compound; symmetry; method; result
AuPClF3; P21/m, no. 11; r²SCAN+rVV10; "lattice energy (E_latt) 100.9 kJ mol⁻¹; crystal lattice energy with the vdW correction omitted 55.1 kJ mol⁻¹"
NiSe2I2Br4; P-1, no. 2; r²SCAN+rVV10; lattice energy (E_latt) 162.7 kJ mol⁻¹
mercury(I) bromide; I4/mmm, no. 139; r²SCAN+D4; lattice energy (E_latt) 141.5 kJ mol⁻¹
monosilane; I-43m, no. 217; r²SCAN+D4; lattice energy (E_latt) 16.3 kJ mol⁻¹
POCl2F; P21/c; r²SCAN+D4; lattice energy (E_latt) 49.1 kJ mol⁻¹
trifluoroborane; P3121, no. 152; r²SCAN+D4; lattice energy (E_latt) 33.0 kJ mol⁻¹
gallium(III) bromide; P21/c, no. 14; r²SCAN+D4; lattice energy (E_latt) 90.7 kJ mol⁻¹
β-antimony tribromide; -; r²SCAN+rVV10; lattice energy (E_latt) 85.7 kJ mol⁻¹